Simulation summary

PBEsol (partly with r2SCAN force constants) + T-matrix predicts that tungsten at the aluminum position (WAl) in sapphire (Al₂O₃) (charge state +3) (remark: not checked against measurements; the defect's scattering is probably a little low; a charged defect's resonance can depend on the cell's size) has a first (lowest) phonon-scattering resonance frequency, from phase shifts, whether sharp or broad of 3.3 THz.
optB88-vdW//rev-vdW-DF2 gives the reaction CH2ICH* → CH2CH* + I* on W(110) (remark: not checked against measurements) an energy of reaction with all species adsorbed separately of -2.38 eV.
r2SCAN+rVV10//rev-vdW-DF2 gives the sublimation 1/2 Al2(C6H15OSi)4H2(s) → AlC12H31O2Si2(g) (C6H15OSi has SMILES CC(C)(C)[Si](C)(C)[O-]) (molecular crystal, space group Pbcn, 4 formula units per primitive cell) (remark: the same calculation in rev-vdW-DF2 missed its lab check on differences between like compounds) an E_sub (no ZPE or thermal corrections) of 218.5 kJ mol⁻¹ and a latent heat of sublimation at 298 K, estimated by subtracting 2RT from the static energy of 213.5 kJ mol⁻¹.
DD-r2SCAN predicts that Ga on Sn's site next to Sb on Sn's site in rutile SnO2 (P42/mnm) (in its lowest form at each charge) (remark: the pair may not be bound; not checked against measurements) has a relaxation volume for q = +2, E_F at the VBM of -4.3 Å³ and a relaxation volume for q = +2, E_F at the CBM of 12.9 Å³.